{"compound": "hydrogen interstitial (H_i) in a-In-Ga-Zn-O with In:Ga:Zn = 2:3:1", "system": "174-atom model no. 6, E_F = E_CBM, chemical potential from ½H2", "method": "r²SCAN", "remark": "a learned potential made the glass; the activation energy is too high, to judge by measurements", "sum of the lowest formation energy and the long-range migration barrier, charge +1 [eV]": 0.25}
{"compound": "V_O in amorphous In-Zn-O (In:Zn = 1:2 at. ratio)", "system": "156-atom model no. 3, E_F = E_CBM, chemical potential from ½O2", "method": "DD-PBE0", "remark": "a learned potential made the glass; not checked against measurements", "sum of the lowest formation energy and the long-range migration barrier, charge +2 [eV]": 3.33}
{"compound": "an O vacancy in amorphous In-Ga-Zn oxide (In:Ga:Zn = 1:3:6)", "system": "154-atom sample no. 2, Fermi level at the conduction band minimum, against ½O2", "method": "DD-PBE0", "remark": "a learned potential made the glass; not checked against measurements; corrected for the glass's own relaxation", "sum of the lowest formation energy and the long-range migration barrier, charge +2 [eV]": 5.18}
{"compound": "interstitial H in amorphous In-Zn oxide (In:Zn = 1:1)", "system": "162-atom sample no. 1, Fermi level at the conduction band minimum, against ½H2", "method": "HSE06", "remark": "a learned potential made the glass; the activation energy is too high, to judge by measurements", "sum of the lowest formation energy and the long-range migration barrier, charge +1 [eV]": -0.03}
{"compound": "interstitial H in non-crystalline In-Ga oxide of metal ratio In:Ga = 1:2", "system": "180-atom model no. 3, E_F = E_CBM, chemical potential from ½H2", "method": "DD-PBE0", "remark": "a learned potential made the glass; the activation energy is too high, to judge by measurements", "sum of the lowest formation energy and the long-range migration barrier, charge +1 [eV]": 0.85}
{"compound": "hydrogen interstitial (H_i) in a-In-Ga-Zn-O with In:Ga:Zn = 5:1:6", "system": "162-atom model no. 2, E_F = E_CBM, chemical potential from ½H2", "method": "HSE06", "remark": "a learned potential made the glass; the activation energy is too high, to judge by measurements", "sum of the lowest formation energy and the long-range migration barrier, charge +1 [eV]": -0.09}
{"compound": "V_O in amorphous Ga-Zn-O (Ga:Zn = 2:1 at. ratio)", "system": "mean over samples, E_F = E_CBM, vs. ½O2", "method": "DD-PBE0", "remark": "a learned potential made the glass; not checked against measurements", "sum of the lowest formation energy and the long-range migration barrier, charge +2 [eV]": 6.23}
{"compound": "interstitial H in amorphous InGaZnO4 (cooled at 270 K/ps)", "system": "168-atom sample no. 2, Fermi level at the conduction band minimum, against ½H2", "method": "r²SCAN", "remark": "a learned potential made the glass; the activation energy is too high, to judge by measurements", "sum of the lowest formation energy and the long-range migration barrier, charge +1 [eV]": 0.16}